First-principles data

the gas-phase reaction GeF2Cl2 → GeFCl2 + F was studied in PBE0-D3(BJ), where its Ge-F bond length to the leaving ligand in the reactant equals 1.700 Å, its summed Wiberg-Mayer bond order to the departing ligand equals 0.68, its relaxed bond stiffness (inverse compliance) of the bond being cleaved equals 498 N/m, its QTAIM charge of the leaving ligand in the reactant equals -0.69 e and its non-ZPE-corrected dissociation energy to fragments in their unrelaxed geometries equals 500 kJ/mol.